DFT results

Calculations on the gas-phase dissociative ionization e⁻ + Sb(OEt)2 → Sb(OEt)⁺ + OEt + 2 e⁻ with CCSD(T)//ωB97X-D3(BJ) (remark: not checked against measurements; a structure keeps a stray imaginary mode) yield a thermodynamic energy threshold E$_{thr}$ at 0 K of 10.48 eV.
Calculations on the reaction HfCp(NMe2)3 → Hf(C5H5)(NMe2)2* + NMe2* (HfCp(NMe2)3 = (cyclopentadienyl)tris(dimethylamido)hafnium) at a full inhibitor layer of diethyl sulfide (bound by Et2S → C4H9S* + ½ H2; 2.7 per nm²), less one molecule per cell, on bare Cu(111) slab (simulation cell cross-section 1.48 nm²) with r²SCAN+rVV10 (remark: not checked against measurements; the inhibitors move aside, over an unknown barrier) yield a reaction energy before product desorption, relative to the separated reactants of -0.01 eV.
Calculations on gaseous Ru(allyl)Br(CO)2⁺ (doublet, cation of: (allyl)bromodicarbonylruthenium) with ωB97X-D3(BJ) yield a Ru Hirshfeld charge of 0.46 e, a net Hirshfeld charge on the allyl ligand of 0.27 e, a Br Hirshfeld charge of -0.02 e, a lowest sum of C and O Hirshfeld charges within one carbonyl ligand of 0.11 e, a highest net charge on an individual carbonyl ligand from Hirshfeld population analysis of 0.17 e and a Hirshfeld spin population ρ$_{spin}$(Ru) of 0.48.
Calculations on an isolated pair of neutral Fe and Tl atoms (lowest electronic state found, classical scattering by the repulsive part of the potential, Fe striking Tl at rest, by laboratory energy) with scalar-relativistic r²SCAN (remark: not checked against measurements) yield a nuclear stopping cross section at 127 eV of 203 eV Å², a nuclear stopping cross section at 382 eV of 381 eV Å², a nuclear stopping cross section at 1273 eV of 705 eV Å² and a nuclear stopping cross section at 3820 eV of 1170 eV Å².
With LDA, we obtain for wurtzite AlN with Mg on 8.33% of the cation sites and Si on 8.33% of the cation sites ((0001) film at 0% biaxial strain, one quasi-random Al40Mg4Si4N48 cell) (remark: not checked against measurements) a longitudinal acoustic velocity along c (open circuit) of 10.73 km s⁻¹.
Calculations on CH$_{3}$NCH* dissociation into CH$_{3}$N* and CH* on the Al/Rh-terminated RhAl(110) surface with harmonic transition-state theory on optB88-vdW//rev-vdW-DF2 (remark: the same calculation in rev-vdW-DF2 missed its lab check on barriers) yield a log10 of the forward rate constant in s⁻¹ at 200 °C of -1.9, a log10 of the forward rate constant in s⁻¹ at 300 °C of 0.8, a log10 of the forward rate constant in s⁻¹ at 400 °C of 2.6 and a log₁₀(k_−1/s⁻¹), reverse step, per site with θ = 1 for each reacting adsorbate, T = 300 °C of 3.0.
With r²SCAN on HSE06 geometries, we obtain for C on O's site next to a vacancy of O in monoclinic HfO2 in P21/c (charge -1, spin 1/2, on the O site with 4 Hf at a mean 2.20 Å and the O site with 3 Hf at a mean 2.08 Å, about C1 symmetry, nucleus: C with 4 Hf at 2.09 to 2.17 Å, part of the defect, 4.36 Å from the atom with the most spin) (remark: in a test radical the isotropic part was over 25% off the all-electron value) a ¹³C Fermi contact term a of 11.5 MHz and a dipolar ¹³C hyperfine coupling constant T (A∥ = a$_{iso}$ + 2T) of 4.53 MHz.
With HSE06, we obtain for N on O's site next to a vacancy of Ga in beta-Ga2O3 in C2/m (in its lowest form at each charge) (remark: not checked against measurements) a formation energy relative to the unstrained crystal at -1.5% hydrostatic volume strain, charge +4, Fermi energy at the valence band edge of 80 meV, a formation energy relative to the unstrained crystal at +1.5% hydrostatic volume strain, charge +4, Fermi energy at the valence band edge of -101 meV, a change in defect formation energy at -2% biaxial strain in the (001) plane for charge state +4, with the Fermi level at the VBM of -20 meV, a change in defect formation energy at +2% biaxial strain in the (001) plane for charge state +4, with the Fermi level at the VBM of 194 meV, a formation energy relative to the unstrained crystal at -1% strain under [100] uniaxial stress, charge +4, Fermi energy at the valence band edge of 26 meV and a formation energy relative to the unstrained crystal at +1% strain under [100] uniaxial stress, charge +4, Fermi energy at the valence band edge of -37 meV.
Calculations on a free-standing (101) slab of tetragonal (P42/nmc) Hf$_{0.5}$Zr$_{0.5}$O$_{2}$ with 6 cation layers (indexed on a 3.6 × 3.6 × 5.2 Å cell, Hf and Zr in alternate planes, bare, doped with 1 Sr for Hf and 1 O vacancy per 45 Å² cell, dopants in the middle layers) with r²SCAN+rVV10 (remark: not checked against measurements; the doped film is only metastable) yield a solution energy with chemical potentials set by B1 SrO and m-HfO$_{2}$ of 1.425 eV per Sr and an abs. change in face-to-face E$_{vac}$ offset (doped vs. undoped) of 0.14 eV.
Calculations on pseudomorphic gold on platinum (100) with r²SCAN+rVV10 (remark: this method missed its lab check on wetting; the program warned about an electronic state) yield a formation energy per atom of monolayer 3 relative to the unstrained bulk metal of 0.00 eV.
Calculations on S in place of O at the 180° domain wall on (21-30) in wurtzite ZnO (an IDB* with a kink every 2½ cells, whose step moves those kinks, charge 0, one defect per 89 Å² of wall) with r²SCAN on r²SCAN+rVV10 geometries (remark: not checked against measurements) yield a binding energy of the defect to the domain wall, positive for attraction of 0.016 eV and a magnitude of the energy change of the defect from one domain to the other of 0.000 eV.
With r²SCAN+rVV10, we obtain for the reaction S(g) → S(surface) on initially clean Ru(0001) after adsorption of 7.9 S atoms per nm² (0.76 nm^2 surface supercell) (remark: this method missed its lab check) a mean reaction energy between zero coverage and this coverage of -5.60 eV.